First-principles data

PET-OMAD-S (machine-learned potential) gives Sb_{Sn} in monoclinic SnGe2Te3 (space group Cm, monoclinic) (substituted fraction x = 1/4) a ΔE_sub of 0.53 eV.
PBE predicts that Br_{Se} (next to 4 Hg) in trigonal Hg3Zn3S4Se2 (space group P3m1, trigonal) (substituted fraction x = 1/6) (remark: doubtful: it includes the strain energy of another functional's geometry) has a ΔE_sub of -0.01 eV.
PBE gives As_{Sb} in AlSb (substituted fraction x = 1/16) (remark: doubtful: it includes the strain energy of another functional's geometry) a ΔE_sub of -0.47 eV.
PBEsol predicts that S_{C} in rhombohedral Si3C (space group R-3m, rhombohedral) (substituted fraction x = 1/8) (remark: doubtful: the cell, or its vacuum, may be too small for this result) has a ΔE_sub of -0.55 eV.
PBEsol gives O_{N} (site 5 of 5) in monoclinic Ta4W2CN5 (space group Pm, monoclinic) (substituted fraction x = 1/10) a ΔE_sub of -0.64 eV.
rev-vdW-DF2 gives Bi substituting for Te (next to 3 Pt) in HfPtSe2Te2 (space group P3m1) (1 in 8) (remark: doubtful: it includes the strain energy of another functional's geometry) a ΔE_sub of 0.45 eV.
PBEsol gives La substituting for Ca in CaFCl (space group P63/mmc) (1 in 8) (remark: doubtful: it includes the strain energy of another functional's geometry) a ΔE_sub of 1.61 eV.
r2SCAN gives As_{Te} in trigonal Hf2SSe2Te (space group P3m1, trigonal) (substituted fraction x = 1/4) (remark: doubtful: it includes the strain energy of another functional's geometry) a ΔE_sub of 0.99 eV.
PBE+D3(BJ) predicts that Si substituting for Al in InAlP2 (space group P-4m2) (1 in 8) (remark: doubtful: it includes the strain energy of another functional's geometry) has a ΔE_sub of 2.02 eV.
PET-MAD-S 1.6 (machine-learned potential) predicts that Cd substituting for Bi in NaBi (space group P4/mmm) (1 in 16) has a ΔE_sub of 0.41 eV.
PET-MAD-S 1.6 (machine-learned potential) gives B_{C} in Zr2AlC MAX phase (space group P63/mmc, hexagonal) (substituted fraction x = 1/8) a ΔE_sub of 1.35 eV.
PET-MAD-S 1.6+D3(BJ) (machine-learned potential) gives Pb_{In} (site 3 of 4) in monoclinic In4GaAs2Sb3 (space group Cm, monoclinic) (substituted fraction x = 1/12) a ΔE_sub of 0.91 eV.
r2SCAN gives W_{Re} in cubic ReO3 (substituted fraction x = 1/8) (remark: doubtful) a ΔE_sub of -2.62 eV.
PBE+D3(BJ) gives Ge_{Ga} in hexagonal InGaSe2 (space group P63mc, hexagonal) (1-in-8 doping, with -1.5% equibiaxial strain parallel to (0001)) (remark: doubtful) a ΔE_sub of 1.42 eV.
LDA gives Sn substituting for In in delafossite AgInO2 (space group R-3m) (1 in 7) (remark: doubtful: it includes the strain energy of another functional's geometry) a ΔE_sub of 0.13 eV.
PBEsol gives V substituting for Zr in BaSrZrTiO6 (space group P42/m) (1 in 4) a ΔE_sub of 3.09 eV.